Formula & System & Functional & Remark & Total spin magnetic moment of the cell [μB] & Maximum local spin moment [μB] \\
\hline
chalcopyrite InCuTe$_{2}$ & substitutional Mn on the Cu site, substitution level 1/10 & r2SCAN & doubtful: the moment doesn't fit the electron count, so bands are partly filled on this k-mesh & 4.837 & 4.463 \\